Computed values

According to r2SCAN+rVV10, C₈H₁₂N₂O₄ (P1̄, #2) has a me*[100] of 2.6 m_e. According to r2SCAN+U+rVV10, K2WOCl5 (I4mm) has a me* in the ab plane of 4.1 m_e and a me* along c of 2.3 m_e. At the r2SCAN+rVV10 level, C13H22O4 (P-1) shows an electron m* at 24° relative to [111̄] of 1.5 m_e, an electron m* at 12° relative to [11̄0] of 2.4 m_e and an electron m* at 12° relative to [111] of 11 m_e. According to r²SCAN, Na6H5F (C2/m) has an electron m* at 10° relative to [101] of 0.79 m_e and a conduction-band effective mass normal to that direction of 0.65 m_e. At the r2SCAN+U level, Li₂MgNiF₆ (R3, #146) shows a me* in the ab plane of 40 m_e and a me* along c of 20 m_e. According to r²SCAN, Ca2CeO4 (Pbam) has a me* along c of 9.8 m_e. According to r2SCAN+rVV10, TlHS4 (P-1) has an electron m* at 19° relative to [11̄1] of 0.44 m_e, an electron m* at 30° relative to [11̄1̄] of 1.1 m_e and an electron m* at 13° relative to [111̄] of 2.0 m_e. According to r²SCAN, AgPd₂F₅ (C2/m, #12) has an electron m* at 28° relative to [101] of 5.6 m_e and a me*[010] of 8.6 m_e. According to r2SCAN+rVV10, Ba2YNpS6 (P21/c) has an electron effective mass at 5° from the normal to the ab plane of 1.1 m_e and a me* at 5° from a of 12 m_e. According to r2SCAN+rVV10, ErYNCl₃ (C2/m, #12) has a me*[010] of 0.97 m_e, a me* at 12° from a of 1.4 m_e and an electron effective mass at 12° from the normal to the ab plane of 4.7 m_e. At the r²SCAN level, Cs₂Te₄O₉ (cesium tetratellurite) (I4̄2d, #122) shows a me* in the ab plane of 1.2 m_e and a me* along c of 0.90 m_e. At the r²SCAN level, Ba₂ThHfO₆ (I4/m, #87) shows a me* in the ab plane of 0.96 m_e and a me* along c of 0.78 m_e. At the r²SCAN level, Li2EuGeSe2S2 (C2) shows an electron effective mass at 12° from the normal to the bc plane of 0.41 m_e, a me*[010] of 0.52 m_e and a conduction-band effective mass at 12° from the c axis of 0.53 m_e. At the r2SCAN+rVV10 level, LiGaBr3 (P21/m) shows a me*[010] of 1.1 m_e, a conduction-band effective mass at 18° from the c axis of 1.6 m_e and an electron effective mass at 18° from the normal to the bc plane of 2.2 m_e. At the r²SCAN level, SrCaTi₂N₄ (P4mm, #99) shows a me* in the ab plane of 0.23 m_e. At the r2SCAN+rVV10 level, Y₃SBr₇ (P3m1, #156) shows a me* in the ab plane of 0.98 m_e and a me* along c of 6.7 m_e.